DFT results

Within r2SCAN-D4//ωB97X-D3(BJ), gaseous MoO2(NMe2)2 (name: bis(dimethylamido)dioxomolybdenum) (remark: not checked against measurements) is found to have a vertical IP of 7.84 eV, an adiabatic ionization potential of 7.65 eV, an adiabatic electron affinity of 0.80 eV and an anion vertical detachment energy of 1.48 eV.
An interstitial Cl atom (Cl_i) in zinc-blende boron monophosphide [F-43m] (with the pure elements as reservoirs) was studied in r2SCAN with HSE06 band edges (remark: a lower state may be missing; not checked against measurements), where its defect formation energy E^f for a mid-gap Fermi level equals 7.61 eV and its energetically most favorable charge state, Fermi level halfway between VBM and CBM equals 1 e.
the product complex of the gas-phase protolysis Ru(EtCp)2 + CH3OH → Ru(CH3O)(EtCp) + EtCpH (singlet; EtCpH: 1-ethylcyclopentadiene) was studied in PBE0-D3(BJ)//ωB97X-D3(BJ) (remark: not checked against measurements), where its H_rel (298 K, separated reactants as zero) equals 125.8 kJ/mol.
the Ti adatom on the Se side of free-standing monolayer Janus 2H-WSSe was studied in HSE06 (remark: the same atoms are lower as another defect; such sites, shapes and spins missed their lab check), where its vertical height of Ti above the outermost atomic layer of the monolayer, charge state +1 equals 1.82 Å, its QB(Ti) at q = +1 equals 0.98 e, its spin magnetic moment per supercell, charge state 0 equals 4 μB, its dNN(Ti–Se), q = 0 equals 2.69 Å, its vertical height of Ti above the outermost atomic layer of the monolayer, charge state 0 equals 1.94 Å and its QB(Ti) at q = 0 equals 0.64 e.
Within ωB97M-V/SMD//B3LYP-D4 with no outer waters, [Fe(NH3)3(OH)(H2O)]⁺(aq) (trigonal bipyramidal, quintet) is found to have an orbital energy of the HOMO of -8.151 eV, an energy of the lowest unoccupied molecular orbital (which may be diffuse) of 0.640 eV, a ΔG_solv (implicit solvent) of -307.0 kJ/mol and a total dipole moment (COM origin) of 8.35 D.
the aqueous cleavage of the Si-N bond of Si(NHSiH3)(NH2)2-NH2 (a cluster model of silicon nitride) by F⁻ (3 further explicit waters, etchant at 1 mol/L, associative path) was studied in ωB97M-V/SMD//B3LYP-D4 (remark: this method missed its lab check; ωB97M-V's Si-N barriers are far below those from measured etch rates), where its ΔG‡ at 25 °C (maximum rise in G from the reactants or any prior minimum) equals 69.9 kJ/mol, its log10 k (Eyring, per bond, k in s⁻¹, 25 °C, 1 M etchant) equals 0.5 and its log k2 (Eyring, per bond, k2 in M⁻¹ s⁻¹, 25 °C, infinite dilution) equals 0.5.
the aqueous cleavage of the Si-Si bond of SiF-Si under the dimer of a nine-atom cage cut from Si(100) and capped with H (a cluster model of silicon) by water (3 further explicit waters, in pure water, direct path with no adduct) was studied in PBE0-D3(BJ)/SMD//B3LYP-D4 (remark: this method missed its lab check; the change with temperature is unreliable; a structure keeps a stray imaginary mode; the vibrations don't confirm a saddle; a lower path may exist), where its log10 of the reaction rate per bond in 1/s from the Eyring equation for pure water at 80 °C equals -3.1 and its log10 of the reaction rate per bond in 1/s from the Eyring equation for pure water at 160 °C equals -1.8.
Within r2SCAN molecular dynamics, the recoil ejection of CH from the surface of diamond(111), with one H on each top C atom (kick along the outward normal to the group CH as a whole, which has 3 C-C bonds to the surface and whose C lies 1.10 Å below the highest atom, 0.88 nm² cell at 0 K, one trajectory after a recoil of 15.74 eV) is found to have a backward pull on the CH unit 3.66 fs into the trajectory of 11.84 eV/Å, a backward pull on the CH unit 8.2 fs into the trajectory of 11.65 eV/Å, a backward pull on the CH unit 15.63 fs into the trajectory of 4.87 eV/Å, a backward pull on the CH unit 26.13 fs into the trajectory of -0.18 eV/Å, a backward pull on the CH unit 38.13 fs into the trajectory of -0.22 eV/Å and a backward pull on the CH unit 50.13 fs into the trajectory of 0.15 eV/Å.
Within PBEsol, the band of the scissor of SiH2 bonded to Ge and Si (one mode per cell) at the reacting site before the step SiH2* → SiH* + H* (bridging neighbouring atoms of two dimers in one row (Si and Ge)) on (2×1)-reconstructed Si(001) with all other surface sites left bare (2.4 nm² cell) (remark: not checked against measurements) is found to have an IR intensity per cell from the dynamic dipole normal to the surface of 42 km/mol.
Within r2SCAN ΔSCF on r2SCAN+rVV10 geometries, a Cl atom (bonded to Si and Co of the surface) of reacted GeCl4 (split into Cl3Ge (on Co and Si) and Cl (on Co and Si)) on Si-terminated bare CoSi2(111) surface (outermost trilayer Si-Co-Si) (coverage 0.91 per nm²) (remark: its lab check passed, but had no case like this; other products may be lower) is found to have an EB(Cl 2p3/2) (EF = 0, calibrated to one experimental line) of 198.81 eV.
A vacancy on the Si sublattice (V_Si) in 4H-carborundum (in its lowest form at each charge) was studied in HSE06 (remark: its two charges lie on unlike sites or axes; not checked against measurements), where its CTL (-1/-2) referenced to the valence band edge, cell volume changed hydrostatically by -1.5% equals 2.416 eV, its CTL (-1/-2) referenced to the valence band edge, cell volume changed hydrostatically by +1.5% equals 2.366 eV, its CTL (-1/-2) referenced to the valence band edge, -2% in-plane biaxial strain on (001) equals 2.257 eV, its CTL (-1/-2) referenced to the valence band edge, +2% in-plane biaxial strain on (001) equals 2.313 eV, its CTL (-1/-2) from the valence band edge at -1% strain, [100] uniaxial loading, most favourable orientation equals 2.314 eV and its CTL (-1/-2) from the valence band edge at +1% strain, [100] uniaxial loading, most favourable orientation equals 2.359 eV.
the bond-breaking attack of water aided by F⁻ on the Si–Si bond of the Si model cluster SiH2(SiH3)-SiH3 in aqueous solution (3 further explicit waters, etchant at 1 mol/L, direct path with no adduct) was studied in LC-ωPBE-D3(BJ)/SMD//B3LYP-D4 (remark: this method missed its lab check; no saddle was found, so a constrained structure stands in for it), where its G_rel of TS1 (Si-O formation, Si-Si scission, H transfer, T = 25 °C, isolated reactants as zero) equals 127.6 kJ/mol.
The reaction HfCl4 → HfCl3* + Cl* at a full inhibitor layer of ethanol (bound by EtOH + OH* → C2H5O* + H2O; 5.9 per nm²), less one molecule per cell, on amorphous HfO2 with 6.7 OH per nm² (1.19 nm² cell, gas at 10 Pa) was studied in transition-state theory on ωB97M-V//r2SCAN+rVV10 (remark: not checked against measurements; one patch of a glass that a learned potential made; the product can fall back, so it assumes a further step that takes 1 s; the top may be a constrained point on the way into the layer; with estimated vibrations), where its log10(net TOF / s⁻¹) at 150 °C, without competing reactions equals 1.9, its log10(net TOF / s⁻¹) at 250 °C, without competing reactions equals -1.1 and its log10(net TOF / s⁻¹) at 350 °C, without competing reactions equals -3.1.
gaseous Ru(Me-amd) (name: (N,N'-dimethylacetamidinato)ruthenium) was studied in ωB97X-D3(BJ) (remark: a ground state's spin is unsure), where its center-to-ligand d_min(Ru–N) equals 2.144 Å, its longest center-to-ligand Ru–N distance equals 2.153 Å and its ∠N–Ru–N equals 62 deg.
The (7 7 -2) surface plane of elemental tantalum (Ta) [Im-3m] (unreconstructed, vicinal to (110)) was studied in RPBE on rescaled PBEsol geometries (remark: not checked against measurements), where its surface energy σ equals 2.41 J m⁻².
Within LC-ωPBE-D3(BJ)/SMD//B3LYP-D4, Si-O bond breaking by HCl(aq) in SiO2 modeled as a Si(OSiH3)(OH)2-OSiH3 cluster (3 further explicit waters, etchant at 1 mol/L, its parts already together, associative path) (remark: this method missed its lab check; the change with temperature is unreliable) is found to have a log10(k_Eyring/s⁻¹) per bond at 80 °C with 1 mol/L pre-associated etchant of -1.7.